Calculations on K₂InF₅ (space group P4/mmm) with PET-MAD-S 1.6 (machine-learned potential) (remark: without LO-TO splitting) yield a highest Γ-point phonon frequency of 591 1/cm.
With HSE06+D3(BJ), we obtain for HfZrS3Te (space group P3m1) (+0.75% biaxial strain in the (0001) plane) a calculated band-gap energy of 0.00 eV.
With DFT (PBEsol), we obtain for CsAcSeTe (space group R3m) an incompressibility of 28 GPa.
Calculations on CaGa₄ (space group I4/mmm) with DFT (r2SCAN) yield a mean density of states in a window of roughly ±0.2 eV centred on EF of 0.179 states/eV per atom, an isotropically averaged Drude plasma energy of 5.057 eV, an ab-plane unscreened plasma frequency of 5.851 eV, a Drude plasma energy ħω_p along the c axis of 2.873 eV, a ρ0λ averaged over transport directions of 21.54 10⁻¹⁶ Ω m² and a product of resistivity and electron mean free path in the ab plane of 16.54 10⁻¹⁶ Ω m².
Calculations on CsKZn2P2 (space group P-3m1) with PET-OMat-S (machine-learned potential) yield a volume per atom of 27.1 A^3/atom.
Calculations on Sc₃Sb₂Se (space group P3̄m1) (in the Y₃Sb₂Se lattice) with HSE12s+SOC (remark: doubtful: the k-mesh, or the interpolation on it, may be too coarse) yield a mean density of states in a window of roughly ±0.2 eV centred on EF of 0.411 states/eV per atom.
Calculations on Au₂HgSiS₃Se (space group Cm) with DFT (PBEsol) yield a volume per atom of 22.1 A^3/atom.
Calculations on zincblende zinc monosulfide (+1% uniaxial strain parallel to [110]) with mTASK yield a calculated band-gap energy of 4.08 eV. In experiments on unstrained ZnS (zinc blende, F-43m), the band gap is 3.68 eV (direct, bulk).
Calculations on TaSi₅Mo₂Ru₄ (space group I4/mmm) with PET-OMAD-S (machine-learned potential) yield a volume per atom of 13.3 A^3/atom.
Calculations on MgTlInZnF₆ (space group F4̄3m) with MS2 yield a volume per atom of 13.7 A^3/atom.
With SCAN, we obtain for Cd₆S₂Te₃Se (space group P1) (remark: doubtful: it includes the strain energy of another functional's geometry) a formation energy from the elements of -0.60 eV per atom.
Calculations on In₂Ga₃P₂As₃ (space group Imm2) (+2% biaxial strain parallel to (001), zero out-of-plane strain) with DFT (r2SCAN) yield an E(ε) − E(0) of 8.991 meV/atom and a ⟨σ∥⟩ (tension positive) of 2.882 GPa.